Simulation summary

1. HfZrVN3 (space group P3m1): DFT (r2SCAN) (remark: doubtful) density of states within about 0.2 eV of the Fermi energy 0.493 states/eV per atom